First-principles data

Within DFT-LDA, Mo substituting for Ge in diamond-cubic Ge (Fd-3m) (1 in 54) is found to have a net spin magnetization integrated over the cell of 1.965 μB and a highest spin moment of any atom of 1.439 μB.
A neutral Ca vacancy in CaSiF6 (R-3) (32-atom cell) was studied in DFT (PBEsol), where its net spin magnetization integrated over the cell equals 2 μB and its highest spin moment of any atom equals 0.197 μB.
Cd substituting for Ag in Ag2HgO4 (I41/a) (1 in 8) was studied in rVV10, where its net spin magnetization integrated over the cell equals 0.999 μB and its highest spin moment of any atom equals 0.154 μB.
A neutral Ta monovacancy in TaLaN2O (Pmc2_1, no. 26) (40 atoms per supercell) was studied in DFT (PBEsol) (remark: doubtful: the moment doesn't fit the electron count, so bands are partly filled on this k-mesh), where its net spin magnetization integrated over the cell equals 3.558 μB and its highest spin moment of any atom equals 0.579 μB.
Within rVV10, In substituting for Zn in BeZnI4 (I222) (1 in 8) is found to have a net spin magnetization integrated over the cell of 1 μB and a highest spin moment of any atom of 0.258 μB.
A substitutional Ni impurity at the Cu site in W2CuYO8 (P2/c, no. 13) (sublattice concentration 1/4) was studied in DFT (r2SCAN), where its net spin magnetization integrated over the cell equals 1 μB and its highest spin moment of any atom equals 1.149 μB.
Within DFT (r2SCAN), a neutral Al self-interstitial in AlCrHfC (P-6m2, no. 187) (32 atoms per supercell) (remark: doubtful) is found to have a net spin magnetization integrated over the cell of 15.37 μB.
Within r2SCAN+rVV10, a substitutional Cl impurity at the O site (site 2 of 4) in VP2O7 (P1, no. 1) (sublattice concentration 1/28) is found to have a net spin magnetization integrated over the cell of 5 μB and a highest spin moment of any atom of 1.408 μB.
Within hybrid DFT (HSE06), FeIr3Ag2Rh10 (Pmm2) (close pair) (remark: doubtful) is found to have a net spin magnetization integrated over the cell of 6.482 μB.
A neutral Ca interstitial in Ca6Sn2NF (Fm-3m) (30-atom cell) was studied in DFT (PBEsol) (remark: doubtful: the moment doesn't fit the electron count, so bands are partly filled on this k-mesh), where its net spin magnetization integrated over the cell equals 1.548 μB and its highest spin moment of any atom equals 0.154 μB.
Within BEEF-vdW, a substitutional Ir impurity at the Bi site in BiAlBa2O6 (Fm-3m, no. 225) (sublattice concentration 1/4) (remark: doubtful: the moment doesn't fit the electron count, so bands are partly filled on this k-mesh) is found to have a net spin magnetization integrated over the cell of 2.515 μB and a highest spin moment of any atom of 1.253 μB.
Within DFT (r2SCAN), a substitutional Ga impurity at the Zn site in CrZnLa2O6 (R-3, no. 148) (sublattice concentration 1/4) is found to have a net spin magnetization integrated over the cell of 9 μB and a highest spin moment of any atom of 2.321 μB.